[RPBE on r2SCAN geometries] cubic BN (F-43m), nitrogen recoil atom, PKA bonded to 4 B, 184-atom supercell, T = 0 K, recoil about 3° off [111] and 68° from the direction to a bonded neighbor, impact parameter 0.2 Å with the B atom 4.7 Å ahead, single trajectory at a PKA energy of 32.6 eV (remark: not checked against measurements): excess energy of the relaxed damaged cell over the undamaged cell = 14.33 eV
[r2SCAN molecular dynamics] MoS2, recoiling S atom, 2H polytype, bonded to 3 Mo, 150-atom cell at 0 K, at r2SCAN+rVV10's lattice, kicked along [0.8 -1 0.2 -0.14], 60° from pointing at a bonded neighbour, on a line that passes 1.4 Å from the S atom 2.8 Å ahead (remark: not checked against measurements): excess energy of the relaxed damaged cell over the undamaged cell following a recoil of 13.1 eV = 6.00 eV, excess energy of the relaxed damaged cell over the undamaged cell following a recoil of 14.3 eV = 6.00 eV
[r2SCAN molecular dynamics] cubic AlSb (F-43m), aluminum recoil atom, 144-atom simulation box at 0 K, 4 bonded Sb neighbours, impulse along [-1 1 0.2] at 43° to the direction towards one of them, Al atom 4.3 Å forward along the recoil axis and 0.6 Å off it (remark: not checked against measurements): excess energy of the relaxed damaged cell over the undamaged cell following a recoil of 9.95 eV = 4.64 eV
[PBEsol on r2SCAN geometries] As2GaIn, gallium recoil atom, CuAu-ordered zinc-blende lattice, recoiling atom coordinated by 4 As, 144-atom supercell at 0 K, launched roughly 3° away from [-1-1-1] (68° from the nearest bonded neighbour), 2.2 Å impact parameter on the In atom 3.5 Å ahead, one trajectory, recoil energy 7.57 eV (remark: not checked against measurements): excess energy of the relaxed damaged cell over the undamaged cell = 3.92 eV
[r2SCAN meta-GGA] AlAs (F-43m), recoiling As atom, bonded to 4 Al, 144-atom cell at 0 K, kicked about 3° off [110], 33° from pointing at a bonded neighbour, on a line that passes 0.2 Å from the As atom 4.0 Å ahead, one trajectory after a recoil of 32.6 eV (remark: not checked against measurements): excess energy of the relaxed damaged cell over the undamaged cell = 5.79 eV
[RPBE on r2SCAN geometries] Sb2Te3, tellurium recoil atom, tetradymite structure, recoiling atom with 3 Sb bonds, 140-atom supercell, 0 K, at the r2SCAN+rVV10 lattice, about 3° off the direction of one bond, heading into that neighbour, 3° from the nearest bond, 53° from the c axis, trajectory line 0.2 Å from the Sb atom 3.0 Å ahead, single trajectory, PKA energy 35.7 eV (remark: not checked against measurements; may depend on the cell's size, as an interstitial ended nearer an image of its vacancy; a replacement chain ran right across the periodic cell, so a large crystal's damage may differ): excess energy of the relaxed damaged cell over the undamaged cell = 4.26 eV
[PBEsol on r2SCAN geometries] hexagonal CSi (P63mc), carbon recoil atom, 4H stacking, struck atom on one of the non-equivalent sites with 4 Si first neighbours, 0 K cell of 192 atoms, knock-on direction [-1 0.52 0.48 0.73], tilted 45° from the vector to a bonded neighbour, Si atom 4.3 Å ahead along the recoil line and 0.9 Å off it, individual trajectory with 27.1 eV initial kinetic energy (remark: not checked against measurements; run without spin, though a magnetic state lies lower): excess energy of the relaxed damaged cell over the undamaged cell = 10.71 eV